Calculations on Mn4Fe3RuNi4Ga4 in P-43m, No. 215 with DFT-r2SCAN yield a density of states within about 0.4 eV of the Fermi energy of 0.583 states/eV per atom, a spin polarization around the Fermi energy of 52.56 %, a largest single-site spin moment (m_max) of 3.249 Bohr magnetons, a M_orb for the most magnetic atomic species of 0.021 Bohr magnetons and a MnRuNiGa–MnFeNiGa mixing energy (F-43m endmembers as reference) of -1.401 meV/atom.

Calculations on Ca2Pd4AgSb3 in P-4m2 with DFT-HSE06 yield a density of states within about 0.4 eV of the Fermi energy of 0.364 states/eV per atom.

Calculations on Ga3B15P16O2 in P3, No. 143 (large pair separation) with GFN1-xTB (tight binding) yield a density of states within about 0.4 eV of the Fermi energy of 0.101 states/eV per atom.

With HSEsol, we obtain for a neutral Cu vacancy in Sc2CuGa2 in P4/mbm (30-atom cell) a density of states within about 0.4 eV of the Fermi energy of 0.485 states/eV per atom.

Calculations on Mn substituting for V in V3Co in Pm-3n (1 in 24) with DFT-PBEsol yield a density of states within about 0.4 eV of the Fermi energy of 1.099 states/eV per atom, a spin polarization around the Fermi energy of 0.67 %, a total spin magnetic moment of the cell of 0.968 Bohr magnetons and a largest single-site spin moment (m_max) of 0.874 Bohr magnetons.

Calculations on a neutral Sn-on-Ag antisite (site 1 of 3) in Ag3In4Sn in P3m1 (32-atom cell) with DFT-PBEsol yield a density of states within about 0.4 eV of the Fermi energy of 0.400 states/eV per atom.

Calculations on a neutral O interstitial in MgLa2Pd2 in P4/mbm (30-atom cell) with DFT-HSE06 yield a density of states within about 0.4 eV of the Fermi energy of 0.558 states/eV per atom.

With DFT-PBEsol, we obtain for a lanthanum atom occupying a strontium lattice site (LaSr) (site 1 of 2) in Sr8AuN4 in R-3m, No. 166 (substitution level 1/16) a density of states within about 0.4 eV of the Fermi energy of 0.310 states/eV per atom.

Calculations on neutral nitrogen in an interstitial position (N_i) in Mg6Pt5Au in P2/m, No. 10 (24-site supercell) with DFT-r2SCAN yield a density of states within about 0.4 eV of the Fermi energy of 0.225 states/eV per atom.

Calculations on Co2Si in Pnma with GAM yield a density of states within about 0.4 eV of the Fermi energy of 0.938 states/eV per atom, a spin polarization around the Fermi energy of -50.46 % and a largest single-site spin moment (m_max) of 1.018 Bohr magnetons.

With DFT-HSE06, we obtain for a neutral titanium monovacancy (VTi) (next to 2 Al, 2 Mo and 8 Ti) in Ti4MoAl3 in Cm, No. 8 (32-site supercell) a density of states within about 0.4 eV of the Fermi energy of 0.592 states/eV per atom.

Calculations on Al substituting for Si in Sr2AgGeSi2 in Fmmm (1 in 8) with DFT-PBEsol yield a density of states within about 0.4 eV of the Fermi energy of 0.297 states/eV per atom.